ordered Rb0.5K0.5F3 [C2/m, monoclinic]
functional: r2SCAN
volume: 20 Å³ per atom

LiCrF4 [I4_1md, tetragonal]
functional: r²SCAN+U
magnetisation: 0.56 T

BaCu2Se2 [Fddd, orthorhombic]
functional: r2SCAN
electron mass (along c): 0.17 m_e
electron mass (along a): 0.21 m_e
electron mass (along b): 0.24 m_e

Sm3CuGeS7 [P63]
functional: HSE06
remark: 4f levels left out
calculated least direct gap: 2.90 eV

Nb4MoGe3 [I4/mcm, tetragonal]
functional: r2SCAN
interband ε2 (0.5 eV): 54
interband ε2 (0.75 eV): 46
interband ε2 (1 eV): 40
interband ε2 (1.25 eV): 32
interband ε2 (1.5 eV): 35
interband ε2 (2 eV): 26

TlCoVCl6 [C2, monoclinic]
functional: r²SCAN+U+rVV10 shifted to the HSE06 gap
refractive index at 589 nm (at 33° from a): 1.92
refractive index at 589 nm (along b): 1.95
refractive index at 589 nm (at 34° from c): 1.98

Cs3AlGe2O7 [C2/c, monoclinic]
functional: r²SCAN with spin–orbit coupling
valence spin splitting: 0.00 meV
valence spin splitting coefficient α: 0.00 eV Å
conduction spin splitting: 0.00 meV
conduction spin splitting coefficient α: 0.00 eV Å

K2CdZr(C2O4)4·8H2O [I-4, tetragonal]
functional: r²SCAN+rVV10
field gradient Vzz (Cd): 2.84 ×10²¹ V/m²
field gradient's asymmetry (Cd): 0.00
field gradient Vzz (Zr): -0.48 ×10²¹ V/m²
field gradient's asymmetry (Zr): 0.00
quadrupole coupling size (Zr): 2.05 MHz
highest NQR line (Zr): 0.616 MHz

K2Ir(NH3)Cl5 [Pnma, orthorhombic], 193Ir Mössbauer resonance
functional: r2SCAN
isomer shift against Ir metal (Ir): -1.87 mm/s

KHfPS5 [C2/m, monoclinic]
functional: r²SCAN+rVV10
quadrupole coupling size (Hf): 646 MHz
highest NQR line (Hf): 126 MHz
field gradient Vzz (P): -2.84 ×10²¹ V/m²
field gradient's asymmetry (P): 0.90

SrCa2Au2 [Cmc2_1, orthorhombic]
functional: r2SCAN
permittivity at 633 nm (ε1): -11
permittivity at 633 nm (ε2): 9.7

K2BeMnCl6 [R32, rhombohedral]
functional: HSE06
sizes of the largest moments within atomic spheres (Mn): 4.28 μB

TaFe2Pt8 [C2/m, monoclinic]
functional: r2SCAN
states at the Fermi level: 0.65 per eV per atom

Mn3Fe [Cmmm, orthorhombic]
functional: r2SCAN
plasma frequency: 3.14 eV
rms Fermi velocity: 2.86 ×10⁵ m/s
resistivity times mean free path: 15.8 ×10⁻¹⁶ Ω m²
lowest plasma frequency: 2.53 eV
highest plasma frequency: 3.90 eV
resistivity times mean free path along best axis: 9.15 ×10⁻¹⁶ Ω m²

Ni3Fe(PO4)4 [Pm, monoclinic]
functional: r²SCAN+U
log moment slope with log volume: 0.72
hydrostatic bulk modulus: 64.7 GPa

K4CuZn3F12 [I4/mmm]
functional: r²SCAN+U
field gradient Vzz (K): 0.194 ×10²¹ V/m²
field gradient's asymmetry (K): 0.78
quadrupole coupling size (K): 0.283 MHz
highest NQR line (K): 0.156 MHz
field gradient Vzz (Cu): 30.3 ×10²¹ V/m²
field gradient's asymmetry (Cu): 0.00

Rb2BeGeO4 [Fddd, orthorhombic]
functional: r2SCAN
energy above hull: 74 meV/atom
cohesive energy: 4.66 eV/atom
density: 3.88 g/cm³

hexagonal pentaniobium trisilicide
functional: r2SCAN
resistivity times mean free path along worst axis: 34.0 ×10⁻¹⁶ Ω m²

ordered CaIn0.5Ga0.5 [P4/mmm, tetragonal]
functional: r2SCAN
mean interband ε2 from 800 to 2500 nm: 13

Ti2FeRh [P4/mmm]
functional: r2SCAN
elastic constant (C11): 295 GPa
elastic constant (C12): 109 GPa
elastic constant (C13): 120 GPa
elastic constant (C33): 278 GPa
elastic constant (C44): 72.8 GPa
elastic constant (C66): 69.3 GPa

SrMg4Cu2 [P42/mnm]
functional: r2SCAN
interband ε2 (3 eV): 5.2
interband ε2 (5 eV): 1.8

Sc4GeC2S [P-6m2, hexagonal]
functional: r2SCAN
remark: metallic, and in good metals electrons carry most of the heat
bulk over shear modulus: 1.39
longitudinal sound speed: 7.66 km/s
transverse sound speed: 4.64 km/s
mean sound speed: 5.13 km/s
Debye temperature: 605 K
minimum lattice thermal conductivity: 1.5 W/(m K)

BaZn11Al [C2/m, monoclinic]
functional: r2SCAN
absorption of a small sphere in water (400 to 700 nm): 7.3 μm²/μm³
absorption of a small sphere in water (700 to 1350 nm): 2.4 μm²/μm³

cadmium selenide (CdSe) [P4_2/mnm, tetragonal]
functional: HSE06
calculated band gap: 1.7 eV
experiment: CdSe (P63mc): band gap 1.75 eV (n-type)